At the r2SCAN with HSE06 band edges level, F_N in BN (space group F-43m) shows a ZPL energy for hole capture by the +1 charge state of 3.97 eV, a Franck-Condon shift dFC for capture of a hole by a center of charge +1 of 0.32 eV, an average phonon energy for hole capture in charge state +1 of 128 meV, a S (Huang–Rhys, lower bound) for h⁺ capture at q = +1 of 2.5, a classical hole capture barrier from the configuration coordinate diagram (initial charge +1) of 10.28 eV and a PL band width W(300 K) for hole capture by the +1 state of 0.48 eV.

At the r2SCAN with HSE06 band edges level, Mg_i in tetragonal TiPbO3 (space group P4mm) (remark: a lower state may be missing) shows a ZPL energy for hole capture by the +1 charge state of 2.83 eV, a Franck-Condon shift dFC for capture of a hole by a center of charge +1 of 1.02 eV, an average phonon energy for hole capture in charge state +1 of 82 meV, a S (Huang–Rhys, lower bound) for h⁺ capture at q = +1 of 12.4, a classical hole capture barrier from the configuration coordinate diagram (initial charge +1) of 0.81 eV and a PL band width W(300 K) for hole capture by the +1 state of 0.71 eV.

According to r2SCAN with HSE06 band edges, interstitial Ta in diamond-cubic Ge (space group Fd-3m) (remark: an unsure finite-size correction; a lower state may be missing; this method missed its lab check on levels) has a ZPL energy for hole capture by the 0 charge state of 0.52 eV.

At the DD-RSH-CAM level, Ti_i in GaInZnO4 (space group R3m) (remark: a lower state may be missing; a less sure level; the guest may have taken a host atom's site; this method missed its lab check on levels) shows a ZPL energy for hole capture by the +3 charge state of 3.25 eV, a Franck-Condon shift dFC for capture of a hole by a center of charge +3 of 1.34 eV, an average phonon energy for hole capture in charge state +3 of 72 meV, a S (Huang–Rhys, lower bound) for h⁺ capture at q = +3 of 18.7, a classical hole capture barrier from the configuration coordinate diagram (initial charge +3) of 0.68 eV and a PL peak position for radiative hole capture by the +3 charge state of 1.91 eV.